First-principles data

DFT-PBE run on V2Al [P42/mnm] finished: E_form = -0.2 eV/atom